DFT results

According to r2SCAN meta-GGA, La2TaNbO8 [Pnc2] (at 12 GPa) has a mean electron effective mass of 2.48 m_e.

According to AK13, MgCu2F8 [I422] has a computed band gap of 1.53 eV.

At the r2SCAN meta-GGA level, BaTiRuO6 [P-31m] (at 4.5 GPa) shows a change in volume of -6.475 %.

According to DFT (PBEsol), MnZrF$_6$ (manganese hexafluorozirconate) [R$\bar{3}$, no. 148] has a bulk modulus of 13 GPa.

According to vdW-DF-cx, Sn$_3$NiRu$_2$ [Cmmm, no. 65] has a volume of 19.0 Å³/atom.

According to AK13, FeCaSrN$_2$ [C2/m, no. 12] (uniaxial ε_[100] = -2.25%, ε$_⊥$ = 0) has a largest spin moment on one atom of 3.029 μB.

At the HSE06 hybrid DFT level, AgCdSbS4 [I-4] shows a computed smallest direct gap of 2.445 eV and a hole mass (harmonic mean over directions) of 0.959 m_e.

According to r2SCAN meta-GGA, Bi$_2$CaO$_6$ [P$\bar{3}$1m, no. 162] has an elastic constant C33 of 90.59 GPa, an elastic constant C44 of 42.75 GPa, a Poisson's ratio (Hill average) of 0.294, a longitudinal speed of sound in a polycrystal of 4.651 km/s, a transverse speed of sound in a polycrystal of 2.513 km/s and an elastic Debye temperature of 339.9 K.

At the DFT (PBEsol) level, PbVO$_2$ [R$\bar{3}$m, no. 166] (noncollinear tetrahedral spin configuration) shows a net magnetic moment of 0.00 μB/atom.

At the DFT (PBEsol) level, Cu$_2$La$_2$O$_5$ [Pbam, no. 55] ((100) plane strained biaxially by +0.8%) shows a density of states within about 0.4 eV of the Fermi level of 0.245 states/eV per atom, an energy relative to the unstrained cell of 0.898 meV/atom and a mean in-plane stress, positive in tension of 1.531 GPa.

According to DFT (PBEsol), LiHSe (lithium hydrogen selenide) [Pmc2$_1$, no. 26] has a mean electronic relative permittivity of 3.659 and a long-wavelength refractive index (mean over directions) of 1.913.

At the r2SCAN meta-GGA level, Sb4MnSe8 [R-3m] (+2.4% biaxial strain in the (0001) plane) shows a density of states within about 0.4 eV of the Fermi level of 0.417 states/eV per atom, a spin polarisation near the Fermi level of 12.19 %, a largest spin moment on one atom of 4.271 μB, an energy relative to the unstrained cell of 7.639 meV/atom and a mean in-plane stress, positive in tension of 1.932 GPa.

At the DFT (PBEsol) level, ordered Cs$_{1.5}$K$_{0.5}$AgP [Pm, no. 6] shows a volume of 32.0 Å³/atom.

According to DFT (PBEsol), Nb2FeCo2 [Immm] has a formation energy of -0.09 eV/atom.

At the DFT-LDA level, C$_{12}$H$_{10}$Cl$_2$HgN$_2$O$_4$ [P$\bar{1}$, no. 2] ((001) plane strained biaxially by -1.5%) shows a mean electron effective mass of 4.49 m_e.

At the SevenNet-0 (machine-learned potential) level, HfV$_4$SiN$_2$ [P$\bar{6}$m2, no. 187] (remark: without LO-TO splitting) shows a highest zone-center phonon frequency of 441 cm-1.

According to r2SCAN meta-GGA, PtV$_7$ [I4/mmm, no. 139] has a lattice constant a of 4.224 Å, a lattice constant c of 11.99 Å, a density of 8.564 g/cm³ and a mean distance to the nearest neighbour of 2.555 Å.

According to SevenNet-0 (machine-learned potential), SnZrSi$_2$O$_8$ [I$\bar{4}$, no. 82] ((001) plane strained biaxially by -1.5%) has an energy relative to the unstrained cell of 5.713 meV/atom and a mean in-plane stress, positive in tension of -6.057 GPa.

According to HSEsol+SOC, Ta2Cr [I4/mmm] (+0.5% uniaxial strain along [110]) has a volume of 15.5 Å³/atom.

According to PET-OMAD-S (machine-learned potential), Al7AsSb6 [I-4m2] has an elastic constant C44 of 38.46 GPa, a Poisson's ratio (Hill average) of 0.263, a Vickers hardness (empirical estimate) of 4.504 GPa, a longitudinal speed of sound in a polycrystal of 4.703 km/s, a transverse speed of sound in a polycrystal of 2.669 km/s and an elastic Debye temperature of 290.4 K.

According to HSE06 hybrid DFT, In2Ga3P4As [Cm] (-2% uniaxial strain along [100]) has a computed band gap of 1.77 eV.

At the r2SCAN meta-GGA level, rock-salt strontium oxide shows a mean electron effective mass of 0.51 m_e. In the lab, SrO (Fm-3m) shows an electron mass of 0.77 m_e (polaron, Hall mobility).

According to DFT (PBEsol), TiCoF$_6$ [Fm$\bar{3}$m, no. 225] has a density of states within about 0.2 eV of the Fermi level of 0.803 states/eV per atom, a spin polarisation near the Fermi level of -100 %, a shear modulus (Hill average) of 39.66 GPa, a Young's modulus (Hill average) of 105.0 GPa, an elastic constant C11 of 218.2 GPa and an elastic constant C12 of 39.20 GPa.

According to DFT (PBEsol), Cd$_5$Sr [F$\bar{4}$3m, no. 216] has a density of states within about 0.2 eV of the Fermi level of 0.417 states/eV per atom, an elastic constant C11 of 33.57 GPa, an elastic constant C12 of 49.22 GPa and an elastic constant C44 of 10.57 GPa.

According to HSE06 hybrid DFT, AlB2-type chromium diboride ((0001) plane strained biaxially by +2%) (remark: doubtful) has an energy relative to the unstrained cell of 13.78 meV/atom and a mean in-plane stress, positive in tension of 13.30 GPa.

According to vdW-DF-C09, Pb$_2$GeHgTe$_4$ [Cmmm, no. 65] has a density of states within about 0.2 eV of the Fermi level of 0.306 states/eV per atom.

At the EAM (force field) level, Ni$_4$Pd$_4$Fe [I4/mmm, no. 139] ((110) plane strained biaxially by -3%) shows an energy relative to the unstrained cell of 11.42 meV/atom and a mean in-plane stress, positive in tension of -5.150 GPa.

According to PBEsol+DMFT, FeLa [Cmcm, no. 63] has a largest lasting moment of a d shell in the paramagnet of 1.541 μB, a largest instantaneous moment of a d shell of 2.283 μB and a mass enhancement of the quasiparticles of 2.823.

At the r2SCAN meta-GGA level, Lu$_2$C$_2$N$_4$O [C2/c, no. 15] ((001) plane strained biaxially by -1.5%) shows a volume of 11.0 Å³/atom.

According to r2SCAN+D3(BJ), CS14 [R-3m] (+3% biaxial strain in the (0001) plane, other dimensions held) has a hole mass (harmonic mean over directions) of 2.575 m_e, an energy relative to the unstrained cell of 3.203 meV/atom and a mean in-plane stress, positive in tension of 0.597 GPa.

According to HISS, V$_3$TaTi$_2$C$_4$ [P$\bar{3}$m1, no. 164] (4 GPa) (remark: doubtful: the cell isn't fully relaxed) has a computed band gap of 0.00 eV.

At the DFT-LDA level, Li$_2$SiWO$_6$ [R3, no. 146] (remark: doubtful) shows a hole mass (harmonic mean over directions) of 2.412 m_e.